Simulation summary

the (101) BCo5Ge2 surface [I4/mcm] was studied in r2SCAN, where its electron work function equals 4.72 eV. the (21-31) B7V3 surface [P6/m] was studied in r2SCAN, where its electron work function equals 4.30 eV. the (10-12) GaMo2Zn3 surface [P6_3/mmc] was studied in r2SCAN, where its electron work function equals 4.48 eV. Within r2SCAN, the (061) B2NbTa2 surface [Cmmm] is found to have an electron work function of 4.21 eV. The (113) surface of MgGaAl2 [P4/mmm] was studied in r2SCAN+rVV10, where its electron work function equals 4.01 eV. Within r2SCAN+rVV10, the (10-17) GeInTe2 surface [R-3m] is found to have an electron work function of 4.46 eV. Within PBEsol, the (001) surface of CsSbTe [P21/m] is found to have an electron work function of 3.42 eV. The (110) surface of Sr2PtAu [Fm-3m] was studied in r2SCAN+rVV10, where its electron work function equals 2.50 eV. Within r2SCAN, the (201) Al4Ir3Os surface [P4/mmm] is found to have an electron work function of 5.05 eV. Within r2SCAN, the (331) Au2LiSn surface [Fm-3m] is found to have an electron work function of 4.09 eV. Within r2SCAN, the (11-20) Ga2Li4Zn surface [R3m] is found to have an electron work function of 3.86 eV. Within r2SCAN, the (11-28) B8ScV3 surface [P6/mmm] is found to have an electron work function of 4.41 eV.